Calculations on NiIrCu (Cmcm) with DFT (r2SCAN) yield a g(EF) of 0.90 per eV per atom.
Calculations on Ca2Au6Si (Fm-3m) with DFT (r2SCAN) yield a g(EF) of 0.32 per eV per atom.